The reaction HfI4 → HfI3* + I* at a full inhibitor layer of bis(dimethylamino)dimethylsilane (bound by SiMe2(NMe2)2 → SiC4H12N* + C2H6N*; 1.3 per nm²), less one molecule per cell, on bare tungsten(110) (1.48 nm² cell) was studied in optB88-vdW//r2SCAN+rVV10 (remark: not checked against measurements), where its energy of the transition state with respect to the separated reactants equals -4.03 eV, its inhibitor-induced shift in transition-state energy (inhibited minus uninhibited surface, each at its best site) equals 0.44 eV and its energy change of reaction from isolated reactants to adsorbed products equals -4.19 eV.
Within rev-vdW-DF2//r2SCAN+rVV10, the reaction [C4H12NSi]* + CoCp(CO)2 → [C4H12NSi]Co(C5H5)(CO)* + CO (CoCp(CO)2 = dicarbonyl(cyclopentadienyl)cobalt) at a full inhibitor layer of bis(dimethylamino)dimethylsilane (bound by SiMe2(NMe2)2 + H* → SiC4H12N* + C2H7N; 0.7 per nm²) on methylated amorphous SiO2 with 2.8 × 10¹⁴ Si-CH3/cm² and 1.4 × 10¹⁴ OH/cm² (SiOCH model) (1.45 nm² cell) (remark: not checked against measurements; one patch of a glass that a learned potential made; the slab may have a lower form) is found to have an energy of the transition state with respect to the separated reactants of 1.31 eV, an activation energy E_a referenced to the adsorbed state of 1.82 eV, an energy change of reaction from isolated reactants to adsorbed products of 1.20 eV and an E(separated products) − E(separated reactants) of 1.21 eV.
Within r2SCAN+rVV10, the reaction [C5H7O2]* + MoO2Br2 → Br* + [C5H7O2]MoO2Br at a full inhibitor layer of acetylacetone (enol) (bound by Hacac + NH2* → C5H7O2* + NH3; 3.4 per nm²), less one molecule per cell, on amorphous Si3N4 with 4.3×10¹⁴ cm⁻² NH2 and 4.3×10¹⁴ cm⁻² NH (1.16 nm² cell) (remark: not checked against measurements; its edge-sharing tetrahedra may be unusually reactive; one patch of a glass that a learned potential made; the slab has a lower form) is found to have an energy of the transition state with respect to the separated reactants of 1.75 eV, an activation energy E_a referenced to the adsorbed state of 2.77 eV, an energy change of reaction from isolated reactants to adsorbed products of 0.24 eV and an E(separated products) − E(separated reactants) of 0.18 eV.
Within rev-vdW-DF2//r2SCAN+rVV10, the reaction Hf(NMe2)4 → HfC8H24N4(H)* (in which the surface's O-H bond parts, with what it took from the surface in brackets; Hf(NMe2)4 = tetrakis(dimethylamido)hafnium) at a full inhibitor layer of methanethiol (bound by MeSH + OH* → CH3S* + H2O; 3.3 per nm²) on amorphous HfO2 surface bearing 6.7 OH groups per nm² (1.19 nm² cell) (remark: not checked against measurements; from a constrained structure, not a true saddle; one patch of a glass that a learned potential made) is found to have an energy of the transition state with respect to the separated reactants of -1.09 eV and an inhibitor-induced shift in transition-state energy (inhibited minus uninhibited surface, each at its best site) of 0.79 eV.